First-principles data

According to rev-vdW-DF2, HI* dissociation into H* and I* on CO-covered Rh(111) (CO coverage 9.9 nm⁻²) (surface cell area 1.01 nm²) (remark: this method missed its lab check on clean surfaces' barriers; the layer rearranges into a higher form than its reference, and a lower one may exist) has an activation barrier from the adsorbed reactant of 0.59 eV.